- Re adatom on a free-standing 1H-WSe2 monolayer with a nearest-neighbour Se divacancy in the top layer, where it lands from below: r²SCAN+rVV10 q_Bader(Re) 0.23 e, m_Hirshfeld(Re) 0.10 Bohr magnetons, total spin moment M_tot 1 Bohr magnetons, nearest-neighbor Re–W distance 2.41 angstrom, nearest-neighbor Re–Se distance 2.47 angstrom
- RuSi (space group Pm-3m), Re migration by the vacancy mechanism, on Ru's site, paired with a vacancy of Ru: r2SCAN meta-GGA net Bader charge of the Re atom in the transition state -0.85 e, magnetic moment of Re at the transition state 0 Bohr magnetons, transition-state relaxation volume 3.1 Å3, closest Re-Si contact in the saddle-point configuration 2.34 angstrom